- Tl2TaSBr5 [I4mm]: r²SCAN lattice constant a 7.230 Å, lattice constant c 10.67 Å, density 6.083 g/cm³, mean distance to the nearest neighbour 2.737 Å, mean distance from Tl to its 12 nearest neighbours 3.670 Å
- intermetallic ScCu9Al2 [C2/m], neutral aluminum-on-copper antisite (Al_Cu) (7-fold site), simulation box of 36 atoms: HSE06 density of states within about 0.4 eV of the Fermi level 0.363 states/eV per atom